Simulation summary

Crystal, Space group, System, Functional, Result
C8H6O4S2W, P-1, under 1 GPa pressure, rev-vdW-DF2, hole effective mass mh* harmonically averaged over directions 3.409 m₀
Ru2RhNi2Ga5, R-3m, "uniaxial [0001] strain of +1%, laterally clamped", LDA, density of states N(E) averaged over approximately EF ± 0.2 eV 0.412 states/eV per atom; strain-induced change in total energy 1.155 meV/atom; applied uniaxial stress (σ > 0 for tension) 3.093 GPa
Na4HF3, Pm-3m, -, PBEsol, volume per atom 13 A^3/atom
ordered Sn0.5Ge0.5Se, P4/mmm, -, OFR2, energy difference ΔE with respect to the R-3m ordered configuration 26.35 meV/atom